Calculated properties

alpha-quartz GeO2 [P3121], P on O's site
functional: r²SCAN with HSE06 band edges
remark: not converged with the cell's size; an unsure finite-size correction; the host's gap may be too narrow; this method missed its lab check
(7+/3+) level relative to the valence band maximum: 0.97 eV
(7+/3+) level's depth below the conduction band minimum: 4.52 eV

InAlP2 [P-4m2], interstitial Mo
functional: HSE06
remark: a lower state may be missing; less sure for a partly filled d or f shell; this method missed its lab check
(2+/+) level relative to the valence band maximum: 0.63 eV
(2+/+) level's depth below the conduction band minimum: 1.63 eV
(+/0) level relative to the valence band maximum: 1.19 eV
(+/0) level's depth below the conduction band minimum: 1.08 eV

cubic Sc2O3 [Ia-3], Ag_{Sc}, substitutional site 8a, coordination number 6 with O ligands, mean bond length at the site 2.12 Å
functional: G0W0 from r²SCAN + r²SCAN relaxation energies
remark: less sure for a partly filled d or f shell; the host's gap may be too narrow; not converged with the cell's size; not checked against measurements
(−/2−) level relative to the valence band maximum: 2.81 eV

rhombohedral perovskite LaAlO3, Ta_{i}
functional: r²SCAN with HSE06 band edges
remark: a lower state may be missing; spin-orbit coupling matters here, and is left out; less sure for a partly filled d or f shell; r2SCAN misplaces the host's 4f levels; the host's gap may be too narrow
(2+/+) level relative to the valence band maximum: 3.82 eV
(2+/+) level's depth below the conduction band minimum: 1.50 eV

alpha-Al2O3 [R-3c], Hf on Al's site next to Hf on Al's site, in its lowest form at each charge
functional: HSE06
remark: the spin is unsure; not checked against measurements
(0/−) level relative to the valence band maximum: 7.03 eV
pressure dependence of the (0/-1) level above EV, d(ET − EV)/dP: 13 meV/GPa
pressure coefficient of the (0/-1) transition level relative to the conduction band, as depth below the CBM: 38 meV/GPa

Cl adsorbed on free-standing single-layer 2H-MoS2 with 2% biaxial compressive strain
functional: HSE06
remark: such values missed their lab check
(+/0) level relative to the valence band maximum: 0.42 eV
(+/0) level's depth below the conduction band minimum: 2.08 eV
(+1/0) transition level referenced to vacuum: -5.86 eV
(0/−) level relative to the valence band maximum: 1.41 eV
(0/−) level's depth below the conduction band minimum: 1.09 eV
(0/-1) transition level referenced to vacuum: -4.87 eV

GaAlSb2 [P-4m2], P_{Ga}, chemically ordered alloy
functional: DD-RSH-CAM
remark: spin-orbit coupling matters here, and is left out
(+/0) level relative to the valence band maximum: 0.58 eV
(+/0) level's depth below the conduction band minimum: 0.58 eV

β-Si3N4 [P63/m], Ti on Si's site next to a vacancy of N, on the N site with 3 Si neighbours at a mean 1.74 Å, net spin 1 μB at charge -2 and 2 μB at charge -3
functional: DD-r²SCAN
remark: the spin is unsure
(2−/3−) level relative to the valence band maximum: 6.10 eV
(2−/3−) level's depth below the conduction band minimum: 0.85 eV

interstitial Ge in amorphous Ta2O5, lowest-energy site per supercell, averaged over supercells
functional: PBEsol on r²SCAN geometries
remark: not checked against measurements; a learned potential made the glass
(2+/0) level relative to the valence band maximum: 2.89 eV

baddeleyite (ZrO2), N_{O}, at the O site with 3 Zr neighbors (average distance 2.09 Å), spin moment 0 μB in the +5 charge state and 1 μB in the +4 charge state
functional: HISS
remark: it has rearranged away from the named sites; an unsure charge correction; this method missed its lab check
(5+/4+) level relative to the valence band maximum: 1.19 eV
(5+/4+) level's depth below the conduction band minimum: 4.94 eV

diamond cubic Si [Fd-3m], (Ge_{Si}–Pt_{Si}) defect complex, net magnetization 1 μB (q = +1), 0 μB (q = 0)
functional: r2SCAN
remark: the spin is unsure; the pair isn't bound at some charges; this method missed its lab check
(+/0) level relative to the valence band maximum: 0.25 eV
(+/0) level's depth below the conduction band minimum: 0.52 eV

luzonite-type Ga3AlAs4, Li_{Ga}, chemically ordered alloy
functional: HSE06
remark: may be too deep
(0/−) level relative to the valence band maximum: 0.15 eV
(0/−) level's depth below the conduction band minimum: 1.53 eV

α-quartz SiO2, (F_{O}–v_{O}) defect complex, overall spin moment 1 μB when the defect charge is 0, 0 μB when it is -1, metastable arrangement when it is -1
functional: DD-r²SCAN
(0/−) level relative to the valence band maximum: 8.16 eV
(0/−) level's depth below the conduction band minimum: 2.42 eV

WO3 [P21/c], Rh on W's site
functional: HSE06
remark: less sure for a partly filled d or f shell; the host's gap is unsure
(3+/+) level relative to the valence band maximum: 0.75 eV
(3+/+) level's depth below the conduction band minimum: 2.42 eV
(+/0) level relative to the valence band maximum: 0.81 eV
(+/0) level's depth below the conduction band minimum: 2.35 eV
(0/−) level relative to the valence band maximum: 1.17 eV
(0/−) level's depth below the conduction band minimum: 2.00 eV

an extra Rh atom in amorphous In2O3, mean over cells' lowest sites
functional: r2SCAN
remark: not checked against measurements; a learned potential made the glass; charge or spin leaves the guest in some cells; a charge between them is left out, as it didn't stay on the guest; inside a band
(3+/−) level relative to the valence band maximum: 1.42 eV

one Ir interstitial in hydrogenated amorphous silicon carbide, a-SiC:H, at 42% H, lowest-energy site per supercell, averaged over supercells
functional: PBEsol on r²SCAN geometries
remark: not checked against measurements; the glass is a bond-switching model; charge or spin leaves the guest in some cells
(+/0) level relative to the valence band maximum: 0.65 eV
(0/−) level relative to the valence band maximum: 1.12 eV

beta-Ga2O3, O_{i}, overall spin moment 0 μB when the defect charge is 0, 1 μB when it is -1, metastable arrangement when it is 0
functional: HSE06
remark: one charge is never the lowest (negative U)
(0/−) level relative to the valence band maximum: 3.52 eV
(0/−) level's depth below the conduction band minimum: 0.69 eV

hexagonal La2O3 [P-3m1], Sn_{La}, overall spin moment 0 μB when the defect charge is +1, 1 μB when it is 0, metastable arrangement when it is +1
functional: HSE06
remark: one charge is never the lowest (negative U)
(+/0) level relative to the valence band maximum: 2.83 eV
(+/0) level's depth below the conduction band minimum: 2.40 eV

InAl3As4 [P-43m], W_{In}, chemically ordered alloy
functional: DD-RSH-CAM
remark: spin-orbit coupling matters here, and is left out; less sure for a partly filled d or f shell
(+/0) level relative to the valence band maximum: 1.27 eV
(+/0) level's depth below the conduction band minimum: 0.98 eV
(0/−) level relative to the valence band maximum: 1.78 eV
(0/−) level's depth below the conduction band minimum: 0.48 eV

Zn2SnO4 [P4122], Mo on Zn's site, on the 4a site with 6 O neighbours at a mean 2.13 Å
functional: r²SCAN with HSE06 band edges
remark: a lower state may be missing; less sure for a partly filled d or f shell; the host's gap may be too narrow
(2+/+) level relative to the valence band maximum: 2.32 eV
(2+/+) level's depth below the conduction band minimum: 0.95 eV

interstitial H inside the layer in free-standing monolayer GaSe
functional: HSE06
remark: such values missed their lab check
(+/−) level relative to the valence band maximum: 1.63 eV
(+/−) level's depth below the conduction band minimum: 1.22 eV
(+1/-1) transition level referenced to vacuum: -4.68 eV

extra silver atom in organosilicate glass (SiCOH) in which every Si bears one methyl group, lowest-energy site per supercell, averaged over supercells
functional: HSE06 on r²SCAN geometries
remark: not checked against measurements; the glass is a bond-switching model; an electronic state is unsure; this method may prefer other sites; inside a band
(2+/+) level relative to the valence band maximum: -0.90 eV

wurtzite ZnO [P63mc], Pt_{Zn}, net magnetization 2 μB (q = +2), 1 μB (q = +1)
functional: HSE06
remark: the spin is unsure
(2+/+) level relative to the valence band maximum: 0.73 eV
(2+/+) level's depth below the conduction band minimum: 1.82 eV

4H-SiC, (v_{Si}–F_{i}) defect complex, most stable configuration of each charge state
functional: r2SCAN
remark: the spin is unsure; not checked against measurements
(0/−) level relative to the valence band maximum: 1.41 eV
pressure dependence of the (0/-1) level above EV, d(ET − EV)/dP: -1 meV/GPa
pressure coefficient of the (0/-1) transition level relative to the conduction band, as depth below the CBM: 3 meV/GPa

InAl3P4 [P-43m], Mo_{i}, chemically ordered alloy
functional: r²SCAN with HSE06 band edges
remark: a lower state may be missing; less sure for a partly filled d or f shell; a charge may not be stable; an unsure finite-size correction; the host's gap may be too narrow
(3+/2+) level relative to the valence band maximum: 0.13 eV
(3+/2+) level's depth below the conduction band minimum: 2.27 eV

hexagonal BN, v_{B}, overall spin moment 1 μB when the defect charge is -2, 0 μB when it is -3, metastable arrangement when it is -3
functional: HSE06
remark: an unsure charge correction
(2−/3−) level relative to the valence band maximum: 4.98 eV
(2−/3−) level's depth below the conduction band minimum: 0.56 eV

1T-HfS2 [P-3m1], interstitial Au
functional: r²SCAN+rVV10 with HSE06 band edges
remark: not converged with the cell's size; a lower state may be missing; spin-orbit coupling matters here, and is left out; less sure for a partly filled d or f shell; a charge may not be stable
(3+/2+) level relative to the valence band maximum: 0.45 eV
(3+/2+) level's depth below the conduction band minimum: 1.41 eV

zinc blende SiGe [F-43m], Ir_{Si}, chemically ordered alloy, total spin moment of 0 μ_B in the +1 charge state and 1 μ_B in the 0 charge state
functional: HSE06
(+/0) level relative to the valence band maximum: 0.52 eV
(+/0) level's depth below the conduction band minimum: 0.57 eV

MgZnO2 [Pmc21], P on O's site, an ordered alloy, on the 2a site with 2 Mg + 2 Zn neighbours at a mean 1.98 Å
functional: HSE06
remark: the host's gap may be too narrow; not checked against measurements
(0/−) level relative to the valence band maximum: 2.75 eV
(0/−) level's depth below the conduction band minimum: 1.11 eV

Fe on Zr's site in free-standing monolayer 1T-ZrSe2
functional: dielectric-dependent range-separated hybrid r²SCAN
remark: such values missed their lab check
(−/2−) level relative to the valence band maximum: 1.51 eV
(−/2−) level's depth below the conduction band minimum: 0.32 eV
(-1/-2) transition level referenced to vacuum: -4.99 eV

YAG (Y3Al5O12) [Ia-3d], vanadium (V, which isn't a vacancy) on Al's site, on the 16a site with 6 O neighbours at a mean 1.92 Å
functional: DD-RSH-CAM
remark: less sure for a partly filled d or f shell; a charge may not be stable; the carriers may be the host's own; the host's gap may be too wide; this method missed its lab check
(−/2−) level relative to the valence band maximum: 7.91 eV
(−/2−) level's depth below the conduction band minimum: 0.17 eV

Al4Sb3As [P-43m], P_{Al}, chemically ordered alloy
functional: G0W0 from r²SCAN + r²SCAN+rVV10 relaxation energies
remark: spin-orbit coupling matters here, and is left out; a charge may not be stable; not converged with the cell's size; not checked against measurements
(2+/+) level relative to the valence band maximum: 0.38 eV